First-principles data

nitrogen incorporated in place of oxygen in an amorphous oxide of In, Ga and Zn in the atomic ratio 4:2:3, at an O site originally bonded to Zn at 2.08 Å, In at 2.11 Å, In at 2.18 Å, In at 2.21 Å | HISS (remark: a learned potential made the glass; not checked against measurements, and a related check on crystals missed; a single hole may be bound too weakly; one site in one model) | effective correlation energy U 0.42 eV
bare Ru(0001), reaction Ru(tmm)(CO)3 → C7H5O3Ru* + H* (by C-H scission; Ru(tmm)(CO)3 = tricarbonyl(trimethylenemethane)ruthenium) at a full inhibitor layer of trimethoxy(propyl)silane (bound by Si(nPr)(OMe)3 → SiC6H15O3* + ½ H2; 1.9 per nm²), 1.57 nm² cell | rev-vdW-DF2//r2SCAN+rVV10 (remark: not checked against measurements; the inhibitors move aside, over an unknown barrier) | reaction energy (from the separated reactants to the adsorbed products) -0.14 eV
reaction Rh(EtCp)(CO)2(g) + 7 O2(g) → Rh(s) + 7 CO2(g) + 2 CO(g) + 9/2 H2(g) | CCSD(T) with measured sublimation enthalpies | reaction enthalpy at 298 K -28.72 eV
wurtzite ZnO with Be on 25% of the cation sites, (0001) film at +2% biaxial strain, one quasi-random Zn36Be12O48 cell | r2SCAN+rVV10 (remark: not checked against measurements) | lattice constant a 3.150 Å | lattice constant c 4.882 Å